First-principles data

an In vacancy near the interface of Al2O3 on In-terminated InP(001), 6.5 Å into the InP from interface 1, the upper cation-terminated (001) face of InP against Al2O3, at a site bonded to 4 P; HSE06 hybrid DFT (remark: one site in one model; the defect moves or rebonds away from this site; not converged with the cell's size; this method missed its lab check); (+1/-3) charge transition level above the VBM of InP: 1.16 eV; energy from the +1/-3 defect transition level up to the InP CBM: 0.16 eV; (+1/-3) charge transition level above the VBM of amorphous Al$_2$O$_3$: 2.94 eV; E$_{CBM}$(a-Al$_2$O$_3$) − ε(+1/-3): 2.50 eV